First-principles data

DFT-PBEsol run on Br₄Cl₂InLi₂Rb (#2) finished: polycrystalline shear wave velocity = 1.452 km s⁻¹, ΘD (elastic) = 154.7 K
DFT-PBEsol run on InLi₂SScSe₃ (#1) finished: polycrystalline shear wave velocity = 1.675 km s⁻¹, ΘD (elastic) = 192.3 K